Calculated properties

La3Zn [No. 221] was studied in DFT-PBEsol (remark: without LO-TO splitting), where its highest optical phonon frequency at Γ equals 88 cm^-1.
Within DFT-r2SCAN, Ta2W2CN [No. 10] (uniaxial strain ε = -0.75% along [100]) is found to have a maximum first-shell Ta–neighbour separation r_max of 2.154 Å and a mean ε_trans of 0.298 %.
Within DFT-PBE, tetragonal SrNbO3 (under an applied pressure of 5 GPa) is found to have a D(E) averaged from about 0.2 eV below to about 0.2 eV above EF of 0.255 states/eV per atom and an enthalpy relative to the Pm-3m phase of -7.57 meV/atom.
Within DFT-PBEsol, LaAuSi [No. 109] (constrained to the LaNiSi lattice) is found to have a calculated E_gap of 0.00 eV.